DFT results

At the PET-OMat-S (machine-learned potential) level, Zr2WAu [No. 225] shows an isotropic aggregate V_P of 4.280 km s⁻¹, a speed of sound (shear waves, polycrystal) of 2.063 km s⁻¹ and a Debye temperature from elastic constants of 257.5 K.